Simulation summary

wurtzite AlSb (space group P63mc) (+2.25% biaxial strain in the (0001) plane, other dimensions held) was studied in DFT-LDA, where its mean distance to the nearest neighbour equals 2.685 Å, its shortest distance from Sb to its first shell of neighbours equals 2.685 Å and its longest distance from Sb to its first shell of neighbours equals 2.696 Å. Within DFT (PBEsol), a sheet of Hf2TiSe6 (+2% uniaxial strain in its plane, at right angles to a shortest lattice vector, other dimensions held) is found to have a mean distance to the nearest neighbour of 2.587 Å, a height between the outermost atoms of 3.095 Å, a shortest distance from Se to its first shell of neighbours of 2.564 Å and a longest distance from Se to its first shell of neighbours of 2.655 Å. An isolated sheet of HfS2 (hafnium disulfide) (uniaxial strain of +4% parallel to the shortest primitive vector) was studied in DFT (PBEsol), where its mean distance to the nearest neighbour equals 2.517 Å, its height between the outermost atoms equals 2.835 Å, its shortest distance from Hf to its first shell of neighbours equals 2.517 Å, its longest distance from Hf to its first shell of neighbours equals 2.551 Å and its transverse strain in the plane equals -0.765 %. ordered TiSi0.75Ge0.25 (space group No. 10) (+1.6% strain along [001], no Poisson relaxation) was studied in DFT (PBEsol), where its mean distance to the nearest neighbour equals 2.622 Å, its shortest distance from Ge to its first shell of neighbours equals 2.668 Å and its longest distance from Ge to its first shell of neighbours equals 2.992 Å. AlGa2O12P3 (space group No. 5) (+3% strain along [010], no Poisson relaxation) was studied in DFT (PBE), where its mean distance to the nearest neighbour equals 1.589 Å, its shortest distance from P to its first shell of neighbours equals 1.538 Å and its longest distance from P to its first shell of neighbours equals 1.549 Å. Within DFT (PBEsol), a sheet of Ag3Ga3S2Se4 (on the lattice of In3Ga3S2Se4) is found to have a mean distance to the nearest neighbour of 2.395 Å, a height between the outermost atoms of 5.755 Å and a mean distance from the Ag site to its 4 nearest neighbours of 2.631 Å. ordered Ge2.5Si0.5N4 (space group No. 216) (-3% biaxial (001) strain at constant perpendicular cell length) was studied in DFT (PBE), where its mean distance to the nearest neighbour equals 1.856 Å, its shortest distance from Ge to its first shell of neighbours equals 1.853 Å and its longest distance from Ge to its first shell of neighbours equals 2.021 Å. An isolated sheet of ZrTe2 (zirconium ditelluride) (with the lattice vectors of TiTe2) was studied in DFT (PBE), where its mean distance to the nearest neighbour equals 2.887 Å, its height between the outermost atoms equals 3.819 Å and its mean distance from the Zr site to its 6 nearest neighbours equals 2.887 Å. Cu2LaSb4Y (space group No. 99) (+2.4% strain along [100], no Poisson relaxation) was studied in DFT (r2SCAN), where its mean distance to the nearest neighbour equals 2.916 Å, its shortest distance from Y to its first shell of neighbours equals 3.235 Å and its longest distance from Y to its first shell of neighbours equals 3.344 Å. BaCaMg2O4 (space group No. 123) (with the lattice vectors of BaCaCd2O4) was studied in DFT (PBE), where its mean distance to the nearest neighbour equals 2.347 Å and its mean distance from the Mg site to its 4 nearest neighbours equals 2.196 Å. D022 tantalum trialuminide (+2% strain along [110], no Poisson relaxation) was studied in DFT (PBEsol), where its mean distance to the nearest neighbour equals 2.707 Å, its shortest distance from Al to its first shell of neighbours equals 2.707 Å and its longest distance from Al to its first shell of neighbours equals 2.874 Å. An isolated sheet of MoNbSe2Te2 was studied in DFT (PBEsol), where its mean distance to the nearest neighbour equals 2.622 Å, its height between the outermost atoms equals 3.976 Å, its lattice constant a equals 3.328 Å, its lattice constant b equals 6.221 Å and its mean distance from the Nb site to its 8 nearest neighbours equals 2.724 Å. AgNi2Sn (space group No. 25) (with the lattice vectors of AgCu2Sn) was studied in DFT (PBEsol), where its mean distance to the nearest neighbour equals 2.690 Å and its mean distance from the Ni site to its 12 nearest neighbours equals 2.786 Å. GaB5N6 (space group P-62m) (on the lattice of InB5N6) was studied in r²SCAN+D3(BJ), where its mean distance to the nearest neighbour equals 1.521 Å and its mean distance from the Ga site to its 3 nearest neighbours equals 1.796 Å. Within DFT (PBEsol), Al2MgS2Se2 (space group No. 109) (+3.6% biaxial (001) strain at constant perpendicular cell length) is found to have a mean distance to the nearest neighbour of 2.508 Å, a shortest distance from Mg to its first shell of neighbours of 2.506 Å and a longest distance from Mg to its first shell of neighbours of 2.599 Å. Within DFT (r2SCAN), Cu2SnS3 (dicopper tin trisulfide) (space group No. 8) (+2% strain along [100], no Poisson relaxation) is found to have a mean distance to the nearest neighbour of 2.319 Å, a shortest distance from S to its first shell of neighbours of 2.258 Å and a longest distance from S to its first shell of neighbours of 2.540 Å. Within DFT (PBE), ordered Al0.5Ga0.5F3 (space group No. 148) (+2.25% biaxial (0001) strain at constant perpendicular cell length) is found to have a mean distance to the nearest neighbour of 1.843 Å, a shortest distance from Al to its first shell of neighbours of 1.832 Å and a longest distance from Al to its first shell of neighbours of 1.832 Å. Cu4LaNi (space group No. 65) (-3% biaxial (001) strain at constant perpendicular cell length) was studied in DFT (PBEsol), where its mean distance to the nearest neighbour equals 2.511 Å, its shortest distance from Cu to its first shell of neighbours equals 2.441 Å and its longest distance from Cu to its first shell of neighbours equals 2.466 Å. Within DFT (PBE), AlN3Sc2 (space group No. 139) (+2.4% biaxial (110) strain at constant perpendicular cell length) is found to have a mean distance to the nearest neighbour of 2.139 Å, a shortest distance from Al to its first shell of neighbours of 2.122 Å and a longest distance from Al to its first shell of neighbours of 2.263 Å. Na2Te (sodium telluride) (space group No. 225) (+2.4% strain along [111], no Poisson relaxation) was studied in DFT (PBE), where its mean distance to the nearest neighbour equals 3.192 Å, its shortest distance from Na to its first shell of neighbours equals 3.192 Å and its longest distance from Na to its first shell of neighbours equals 3.240 Å. Al3Ni2 (space group R-3m) (+2% uniaxial strain along [0001], other dimensions held) was studied in DFT (PBE), where its mean distance to the nearest neighbour equals 2.517 Å, its shortest distance from Al to its first shell of neighbours equals 2.452 Å and its longest distance from Al to its first shell of neighbours equals 2.892 Å. tetragonal tungsten disilicide (-3.6% biaxial (001) strain at constant perpendicular cell length) was studied in DFT (PBEsol), where its mean distance to the nearest neighbour equals 2.543 Å, its shortest distance from W to its first shell of neighbours equals 2.544 Å and its longest distance from W to its first shell of neighbours equals 2.606 Å. Within DFT (PBE), Ga2Hf (space group No. 191) (remark: doubtful) is found to have a mean distance to the nearest neighbour of 2.637 Å, a lattice constant a of 4.276 Å, a lattice constant c of 3.311 Å and a mean distance from the Ga site to its 3 nearest neighbours of 2.469 Å. wurtzite BeTe (space group P63mc) (-3.6% biaxial strain in the (0001) plane, other dimensions held) was studied in DFT (PBE), where its mean distance to the nearest neighbour equals 2.385 Å, its shortest distance from Te to its first shell of neighbours equals 2.385 Å and its longest distance from Te to its first shell of neighbours equals 2.429 Å.